Mn$_{5}$Fe, thin film exposing the (010) face, roughly 11 angstroms thick by LDA (remark: doubtful) -> vacuum work function 5.1 eV
Zn$_{2}$GaPN$_{4}$ [I$\bar{4}$, No. 82], (100) surface, film 11.1 angstroms in thickness by LDA -> ionisation energy 6.5 eV
ordered InP$_{0.125}$As$_{0.875}$ [Pm, No. 6], neutral P on the As site (P$_{\mathrm{As}}$) (site 2 of 7), 32-site supercell, all Δμ = 0 relative to the elemental phases by PBEsol -> energy of formation 0.0 eV
YRhP [I41md] by r2SCAN -> V/N 18 Å3/atom